Calculated properties

monoclinic Ga₃In₃Sb₂As₄ (Cm) | PBEsol | average volume per atom: 27.4 Å³/atom
rhombohedral V₂CSi (R3̄m), (112̄0)-oriented surface, 8.6 Å film | PBEsol | density of states within about 0.2 eV of the Fermi energy: 0.775 states/eV per atom
monoclinic ordered Si₂.₅Ge₀.₅C₂ (Cm), P substituting for Si (site 3 of 5), 1 in 15 | PBE (remark: doubtful: it includes the strain energy of another functional's geometry) | energy of substitution: 1.48 eV
cubic ordered Si₀.₁₂₅Ge₀.₈₇₅ (P4̄3m) | MACE-MPA-0 (machine-learned potential) | average volume per atom: 22.9 Å³/atom
orthorhombic copper germanium selenide, (100)-oriented surface, 8.0 Å film | PBE+D3(BJ) | WF: 5.01 eV
triclinic ordered Hf₀.₈Ti₀.₂S₂ (P1̄), neutral S vacancy (site 2 of 5), 30-atom cell | LDA | net spin magnetization integrated over the cell: 0.001 Bohr magnetons | largest local spin magnetic moment μ_spin: 0.000 Bohr magnetons
tetragonal ordered CdTe₀.₅Se₀.₅ (P4̄m2) | LDA | average volume per atom: 30.1 Å³/atom
orthorhombic Al₃CoRhRu (Amm2), (010)-oriented surface, 4.1 Å film | PBEsol | specific surface energy: 2.55 J m⁻²
Sn₃Se₄S₂, two-dimensional structure | HSE03 | theoretical E_gap: 1.56 eV
hexagonal chromium disilicide (CrSi₂) (P6₄22), (0001)-oriented surface, 6.3 Å film | LDA (remark: doubtful: it includes the strain energy of another functional's geometry) | specific surface energy: 2.25 J m⁻²
cubic indium metal (In) (Im3̄m), substitutional Ag atom, 1 in 32 | PBEsol (remark: doubtful) | energy of substitution: -0.01 eV
trigonal SnHf₂Ba₃O₉ (P3̄m1) | PBE | length of lattice vector a: 5.920 Å | unit-cell parameter c: 7.251 Å